Calculated properties

[DD-PBE0 on HSE06 geometries] wurtzite gallium mononitride (space group P6₃mc, #186), substitutional iron impurity at the gallium site paired with a substitutional tin impurity at the gallium site, charge 0, spin 2, about Cs symmetry, nucleus: Ga with 4 N at 1.92 to 1.96 Å, 3.08 Å from the atom with the most spin, mean of 2 alike: nuclear quadrupole coupling constant (NQCC) of gallium-69 = -7.38 MHz, spin-up minus spin-down electron count in the atom's Voronoi cell = 0.006 electrons